Relaxed structures from a DFT study of Mg on Ga's site next to interstitial F in GaN (P63mc)

They can include metastable forms, forms that only their symmetry keeps from distorting, and reference structures, such as a clean host or a free molecule. Many lattices were held, and may come from another functional. Learned potentials proposed many of the starting structures, and made any amorphous part.

A supercell with the defect (1 F, 77 Ga, 1 Mg and 78 N atoms), relaxed in r2SCAN:
157
Lattice="11.1438 -2.7574 5.1846 -1.592 -8.2721 10.3692 6.3679 -5.5148 -10.3692" pbc="T T T"
N 7.966 -6.432 -8.421
Ga 6.373 -7.354 -7.785
N 6.365 -7.362 -5.827
N 9.554 -7.347 -5.83
N 12.739 -7.343 -5.84
N 4.793 -4.585 -5.81
Ga 6.357 -9.218 -5.206
Ga 9.561 -9.184 -5.188
Ga 4.758 -6.443 -5.202
Ga 7.953 -6.442 -5.187
Ga 11.144 -6.43 -5.19
N 12.706 -9.165 -3.275
N 15.953 -9.167 -3.272
N 6.354 -9.204 -3.227
N 9.55 -9.185 -3.235
N 4.767 -6.445 -3.234
N 7.947 -6.441 -3.232
N 11.133 -6.427 -3.238
N 3.186 -3.681 -3.235
N 6.368 -3.685 -3.232
Ga 14.329 -10.005 -2.663
Ga 7.97 -10.108 -2.596
Ga 11.142 -10.106 -2.6
Ga 6.359 -7.364 -2.591
Ga 9.544 -7.351 -2.595
Ga 15.927 -7.351 -2.569
Ga 12.72 -7.343 -2.588
Ga 4.781 -4.595 -2.599
Ga 7.957 -4.602 -2.593
Ga 4.896 -10.182 -2.429
Mg 14.328 -11.949 -0.776
N 14.324 -9.963 -0.746
N 6.36 -12.872 -0.645
N 7.963 -10.106 -0.637
N 11.145 -10.11 -0.647
N 6.365 -7.358 -0.633
N 9.545 -7.353 -0.642
N 3.182 -7.34 -0.573
N 12.716 -7.329 -0.639
N 4.778 -4.608 -0.642
N 7.962 -4.598 -0.64
N 11.134 -4.591 -0.637
N 3.186 -1.845 -0.645
N 4.813 -10.131 -0.519
Ga 4.782 -11.981 0.046
Ga 11.142 -11.964 -0.028
Ga 7.948 -11.949 -0.006
Ga 3.189 -9.198 0.04
Ga 6.399 -9.18 0.047
Ga 9.562 -9.191 -0.004
Ga 12.751 -9.186 -0.029
Ga 4.789 -6.431 0.029
Ga 7.958 -6.433 -0.001
Ga 11.131 -6.427 -0.004
Ga 14.33 -6.442 -0.006
Ga 3.189 -3.682 -0.01
Ga 6.369 -3.686 -0.003
Ga 1.602 -0.922 -0.005
F 14.729 -12.139 1.027
N 9.553 -14.704 1.945
N 11.139 -11.95 1.94
N 7.954 -11.948 1.947
N 12.738 -9.189 1.938
N 3.19 -3.676 1.942
N 4.782 -11.953 1.983
N 3.182 -9.195 1.977
N 6.381 -9.178 1.986
N 9.56 -9.19 1.952
N 1.581 -6.43 1.968
N 4.78 -6.436 1.973
N 7.963 -6.43 1.953
N 11.136 -6.43 1.951
N 6.374 -3.681 1.951
N 9.55 -3.663 1.95
N 14.317 -11.942 2.463
Ga 6.373 -12.873 2.603
Ga 9.54 -12.866 2.582
Ga 4.783 -10.108 2.599
Ga 7.971 -10.115 2.589
Ga 11.152 -10.113 2.578
Ga 3.175 -7.352 2.597
Ga 6.379 -7.34 2.616
Ga 9.549 -7.35 2.595
Ga 12.731 -7.344 2.575
Ga 1.601 -4.587 2.6
Ga 4.774 -4.59 2.585
Ga 7.967 -4.595 2.593
Ga 11.144 -4.587 2.576
Ga 3.186 -1.838 2.586
Ga 6.365 -1.843 2.576
Ga 12.632 -12.92 2.669
Ga 14.319 -9.993 2.681
N 14.33 -15.612 4.538
N 9.556 -12.864 4.538
N 4.777 -10.11 4.544
N 7.963 -10.122 4.531
N 11.158 -10.119 4.53
N 3.176 -7.357 4.542
N 12.745 -7.361 4.525
N 1.621 -4.591 4.549
N 4.778 -4.588 4.528
N 11.155 -4.587 4.521
N 6.374 -12.873 4.551
N 12.724 -12.876 4.602
N 1.597 -10.119 4.551
N 9.552 -7.351 4.554
N 6.375 -7.344 4.568
N 7.967 -4.596 4.552
Ga 9.557 -9.212 5.149
Ga 11.165 -6.422 5.145
Ga 12.735 -14.724 5.208
Ga 7.962 -11.955 5.185
Ga 4.785 -11.947 5.186
Ga 11.132 -11.943 5.209
Ga 3.185 -9.192 5.184
Ga 6.372 -9.203 5.16
Ga 12.721 -9.182 5.209
Ga 1.583 -6.432 5.178
Ga 4.758 -6.424 5.16
Ga 7.964 -6.429 5.22
Ga 6.361 -3.668 5.154
Ga 9.569 -3.668 5.157
N 7.954 -11.953 7.136
N 3.185 -9.192 7.137
N 6.362 -9.227 7.1
N 9.556 -9.239 7.083
N 1.577 -6.43 7.134
N 4.734 -6.417 7.099
N 11.188 -6.414 7.08
N 12.737 -14.717 7.153
N 11.141 -11.957 7.152
N 7.958 -6.431 7.208
Ga 6.276 -7.401 7.705
Ga 9.645 -7.406 7.669
Ga 9.541 -12.867 7.781
Ga 12.732 -12.876 7.79
Ga 1.596 -10.114 7.773
Ga 4.772 -10.121 7.779
Ga 7.959 -10.111 7.768
Ga 11.139 -10.122 7.792
Ga -0.005 -7.364 7.767
Ga 3.164 -7.351 7.774
N 6.238 -7.419 9.627
N 9.713 -7.444 9.56
N 4.766 -10.134 9.729
N 7.959 -10.1 9.724
N 11.15 -10.137 9.738
N 3.153 -7.352 9.725
Ga 6.356 -9.173 10.342
Ga 9.563 -9.166 10.342
Ga 11.147 -11.962 10.366
Ga 7.956 -11.934 10.364
Ga 3.186 -9.191 10.359
N 11.148 -11.954 12.317
N 6.366 -9.181 12.309
N 9.55 -9.172 12.321
Ga 7.959 -10.095 12.953
